Crystal  Case  Functional  Remark  Segregation energy from a substitutional site in bulk Ru (negative if bound) (most stable site) [eV]
Cr at the (21-31) twin boundary in hcp Ru  A = 0.93 nm² per solute  RPBE  the same calculation in r2SCAN missed its lab check  -0.35